{"formula": "lapieite (NiCuSbS3)", "xc": "r²SCAN", "energy separation between the two highest valence bands [eV]": 0.00}
{"formula": "InCu2Lu2", "sg": "#127", "xc": "r²SCAN", "mean Bader effective charge QB of Lu [e]": 1.54, "mean Bader effective charge QB of Cu [e]": -1.18, "mean Bader effective charge QB of In [e]": -0.72}